Calculated properties

Task: estimate the HSE06 on r2SCAN+rVV10 geometries result for parallel bilayer GaSe with AbbA BccB stacking (under a vertical pressure of 4 GPa, sites lettered from the bottom, anions in capitals) (remark: not checked against measurements).
Answer: interlayer electrostatic potential difference (top minus bottom, averaged over each layer's atoms) -40.5 mV